First-principles data

We ran r2SCAN+rVV10 on the reaction [C6H5N]H* + MoO2Cl2 → [C6H5N]MoO2Cl* + HCl at a full inhibitor layer of aniline (bound by aniline → C6H6N* + H*; 1.7 per nm²), less one molecule per cell, on adsorbate-free amorphous HfO2 (simulation cell cross-section 1.19 nm²) (remark: not checked against measurements; one patch of a glass that a learned potential made; the reference layer relaxed to a lower form) and found that its reaction energy (from the separated reactants to the separated products) is -0.85 eV.